NaMg5 [P6/mmm] by BLYP => calculated bandgap energy 0.00 eV